Computed values

When Ra₂YbSnO₆ [Fm-3m, #225] is calculated with r2SCAN, the DOS at the Fermi level is 0.30 per eV per atom. When PdC₁₀N₂H₁₀Cl₄ [C2/m, #12] is calculated with r2SCAN+rVV10 shifted to the HSE06 gap, the theoretical optical absorption onset relative to Eg is 0.07 eV, the direct absorption onset at α = 10 μm⁻¹ is 4.33 eV, the absorption coefficient at 589 nm from direct transitions is 0.00 per μm and the theoretical maximum power conversion efficiency of a 0.5 μm thick solar cell from direct absorption is 9.7 %.